| formula | space group | system | functional | N(E) within ~0.2 eV of E_F [states/eV per atom] | Fermi-surface average of v_F [10⁵ m/s] |
|---|---|---|---|---|---|
| RuSi2 | Fm-3m | on the lattice of CoSi2 | r2SCAN+rVV10 | 0.541 | 7.072 |